Simulation summary

formula & case & theory & remark & result \\
\hline
β-Si₃N₄(0001) terminated with 6.0 NH₂ and 6.0 NH groups per nm² & reaction N-H* + SiH3(NsBu2) → N-SiH3* + HNsBu2 (first ligand exchange; NsBu2 = di-sec-butylamido), simulation cell of area 1.50 nm² & rev-vdW-DF2//r²SCAN+rVV10 & not checked against measurements & adsorption energy E_ads of the reactant (negative = exothermic) -0.53 eV; E(separated products) − E(separated reactants) -0.40 eV; reaction energy from isolated reactants to adsorbed products (before desorption) -0.56 eV; desorption energy of the gaseous byproduct 0.16 eV \\
SiO₂(101) (α-cristobalite, 4.9 single silanols/nm²) & reaction O-AlMeCl* + NH3 → O-AlMe(NH2)* + HCl (co-reactant's ligand exchange; following O-H* + AlMe2Cl → O-AlMeCl* + CH4; the grafted Al is bonded to one O and one OH of the surface), simulation cell of area 1.63 nm² & HSE06-D3(BJ)//r²SCAN+rVV10 with a CCSD(T) cluster correction & not checked against measurements; includes a rearrangement of the surface & adsorption energy E_ads of the reactant (negative = exothermic) -1.23 eV \\
hydrogen-passivated Ge(100)-2×1 surface with one hydrogen atom on each dimer atom & etch step (*Ge)2(*GeH)Ge• + CCl4(g) → (*Ge)2(*GeH)GeCl + CCl3(g) (the dangling bond taking Cl from CCl4), in-plane cell area of 1.28 nm² & HSE06-D3(BJ)//r²SCAN+rVV10 with a ωB97M-V cluster correction & not checked against measurements & adsorption energy E_ads before reaction (negative = exothermic) -0.31 eV; E(separated products) − E(separated reactants) -0.83 eV; reaction energy from separated reactants to adsorbed products -1.11 eV; desorption energy E_des of the volatile product 0.27 eV \\
otherwise H-covered AlN(0001) & reaction B(C2H5)3(g) + NH2* → NH(B(C2H5)2)* + C2H6(g) (exchange with a surface group; the two bonds swap partners) at a surface Al atom, H on three top atoms in four, a neighbouring Al bears H, 1.00 nm² cell & r²SCAN+rVV10 & not checked against measurements; includes a rearrangement of the surface; the surface rearranged as it relaxed & adsorption energy E_ads of the reactant (negative = exothermic) -0.86 eV \\